Computed values

Calculations on FePdP in P4/nmm with LAK yield a net moment of 0.4 μB per atom.

Calculations on Co2Si in Fm-3m, no. 225 with hybrid DFT (HSE06) (remark: doubtful) yield a net moment of 0.4 μB per atom.